bare C54-TiSi$_{2}$(001) surface relative to amorphous HfO$_{2}$ (OH density 6.7 nm⁻²), initial uptake of tetrakis(dimethylamido)hafnium after the inhibitor 3-hexyne (100 Pa; a layer with a one-molecule gap in each cell wherever it stays), 10 Pa precursor partial pressure
functional: transition-state theory on r2SCAN+rVV10 (no better than guessing on published processes)
remark: this method missed its lab check on sticking probabilities; first steps on ideal surfaces, not a film's selectivity; one patch of a glass that a learned potential made; the limits are for a further step that takes 1 s or no time; the slab has a lower form; this approach missed its lab check on selectivity; uptake on TiSi2(001) is rough
lower limit of lg(r_TiSi$_{2}$(001)/r_HfO$_{2}$) at 150 °C: -4.7
upper limit of the base-10 logarithm of the uptake rate on TiSi$_{2}$(001) relative to HfO$_{2}$ at 150 °C: 0.0